Calculated properties

layered hexagonal (held flat) GaN with Zn on 4.17% of the cation sites and Zr on 4.17% of the cation sites, stress-free, one quasi-random Ga44Zn2Zr2N48 cell / HSE06 on r2SCAN+rVV10 geometries (remark: not checked against measurements) / VBM position with the wurtzite VBM as zero, anion-aligned 0.44 eV / conduction band edge position relative to the wurtzite conduction band edge, aligned at the anions -0.03 eV
perovskite BaZrO3, (001) film at +2% biaxial strain, space group Fmmm / DD-PBE0 on r2SCAN+rVV10 geometries (remark: not checked against measurements) / theoretical E_gap 4.90 eV
the gas-phase dissociative electron attachment e⁻ + FeOCl2 → FeOCl + Cl⁻ / B2GP-PLYP-D3(BJ)//ωB97X-D3(BJ) (remark: not checked against measurements; the double hybrid and the other functionals disagree; spin-contaminated; a ground state's spin is unsure) / thermochemical reaction threshold ΔE(0 K) -2.22 eV
gas-phase reaction SiH3CH2CHCH2 → CH3CHCH2 + SiH2 / ωB97M(2)//PBE0-D3(BJ) (remark: not checked against measurements) / reaction enthalpy at 298 K 225.1 kJ mol⁻¹